| compound | system | functional | remark | result |
|---|---|---|---|---|
| interstitial H near the interface of amorphous HfO2 on amorphous InGaZn4O7 | 3.9 Å into the amorphous InGaZn4O7 from interface 2, bonded to 1 O at charge +1, bonded to 2 Zn at charge -1 | HISS | one site in one model; one charge is only metastable; the glass itself may hold the carrier; the same calculation in HSE06 missed its lab check | ε(+1/-1) − E_VBM, a-InGaZn4O7 4.10 eV |
| an O vacancy near the interface of amorphous Al2O3 on amorphous InGaZn4O7 | 3.8 Å into the amorphous InGaZn4O7 from interface 2, at a site bonded to 1 Ga + 1 In + 1 Zn | HSE | one site in one model; a metastable level; the glass itself may hold the carrier; the defect moves or rebonds away from this site; a nearby site is lower; a lower state of another sort isn't counted; not converged with the cell's size; a lower structure may be missing; this method missed its lab check | ε(+2/+1) − E_VBM, a-InGaZn4O7 2.12 eV; E_CBM(a-InGaZn4O7) − ε(+2/+1) 0.35 eV; ε(+2/+1) − E_VBM, a-Al2O3 2.33 eV; E_CBM(a-Al2O3) − ε(+2/+1) 3.11 eV |